DFT results

r2SCAN meta-GGA gives a freestanding 0.67 nm thick membrane with (110) surface orientation, made of wolfram (W) [Im-3m] (3 atomic layers thick, [001] transport direction, T = 300 K) (remark: not checked against measurements) a ballistic conductance per width (Fermi level shifted by -0.2 eV) of 13.3 G₀/nm, a ballistic conductance per width (Fermi level shifted by -0.1 eV) of 12.1 G₀/nm, a ballistic conductance per width (Fermi level shifted by +0.1 eV) of 10.8 G₀/nm and a ballistic conductance per width (Fermi level shifted by +0.2 eV) of 10.9 G₀/nm.